Simulation summary

When ScNbC2 [R-3m] is calculated with r2SCAN, the imaginary part of the interband dielectric function averaged over 800–2500 nm is 27.4, the average 700–1350 nm optical absorption per particle volume for a small spherical nanoparticle in water is 6.1 μm² per μm³ and the average 400–700 nm optical absorption per particle volume for a small spherical nanoparticle in water is 16.7 μm² per μm³.

When Ca2Pd2Cd [Immm] is calculated with r2SCAN, the imaginary part of the interband dielectric function averaged over 800–2500 nm is 21.3, the average 700–1350 nm optical absorption per particle volume for a small spherical nanoparticle in water is 7.5 μm² per μm³ and the average 400–700 nm optical absorption per particle volume for a small spherical nanoparticle in water is 30.3 μm² per μm³.

We ran r2SCAN on Ca2Pd2In [C2/c] and found that its flat-surface absorptance averaged over the solar spectrum is 36 %, its plasmonic figure of merit −ε′/ε″ at 300 nm is 0.00, its optical reflectivity at a wavelength of 300 nm is 30 %, its visible light transmission (VLT) at 10 nm film thickness is 38 %, its reflectance difference between polarizations at 300 nm is 9 points and its ω_p,mid/ω_p,max (principal values) is 0.67.

When MgGeF6 [R-3] is calculated with r2SCAN, the magnetic moment per atom is 0.00 μ_B/atom.

When SnMoO3F2 [P1] is calculated with r2SCAN, the calculated density is 4.53 g/cc, the E_hull (compound itself excluded from the hull) is 95 meV per atom and the E_coh per atom is 4.92 eV atom⁻¹.

When LaAlTeO6 [P312] (temperature: 300, grain: 20) is calculated with r2SCAN, the κ_L along the highest-κ direction at 300 K (r2SCAN, BTE) is 8.82 W/(m·K), the average LTC at 300 K excluding isotope scattering, from r2SCAN Boltzmann transport calculations is 8.33 W/(m·K), the Γ_4ph/Γ_total of heat-carrying phonons at 300 K (r2SCAN, BTE) is 4 % and the κ-weighted median phonon MFP (r2SCAN, BTE, 300 K) is 29.9 nm.

When KNaSn2Br6 [R3] is calculated with r2SCAN, the average volume per atom is 36.9 Å3/atom.

When LiHCl2 [Pnnm] is calculated with HSE06, the computed electronic band gap is 7.62 eV.

We ran a relaxation time of 10 fs in r2SCAN on Si5H3Cl [P3] (temperature: 300, doping: 20) and found that its power factor S²σ at optimal electron doping at 300 K for a relaxation time of 10 fs is 37.2 μW/(cm K²) and its p-type power factor maximised over carrier concentration at 300 K for a 10 fs scattering time is 10.7 μW/(cm K²).

When KBaSiP2 [Fmmm] (gap: HSE06, wavelength: 589, thickness: 50) is calculated with an independent-particle absorption spectrum (r2SCAN, shifted to HSE06's gap), the computed blueshift of the optical absorption onset from the electronic band gap is 0.06 eV, the polarization-dependent absorption edge shift is 0.41 eV, the α at λ = 589 nm is 27.32 per μm, the photovoltaic efficiency limit for an absorber thickness of 50 nm is 18.7 %, the RI at 589 nm is 3.07 and the double refraction for 589 nm light is 0.479.

We ran r2SCAN+rVV10 on Cs2PtF4 [P4/mmm] and found that its average volume per atom is 23.6 Å3/atom.

We ran r2SCAN+rVV10 on BiGeNbO6 [P312] and found that its magnetic moment per atom is 0.00 μ_B/atom.